{"compound": "lithium oxide Li2O", "space_group": "P4_2/mnm", "system": "+3% equibiaxial strain in (001)", "method": "PET-OMAD-S (machine-learned potential)", "mean κ_lat (T = 300 K) [W/(m K)]": 16.62, "lattice thermal conductivity perpendicular to the c axis at 300 K [W/(m K)]": 12.07, "lattice thermal conductivity κL along c at 300 K [W/(m K)]": 25.73, "average κL at 300 K (isotopically pure) [W/(m K)]": 17.15}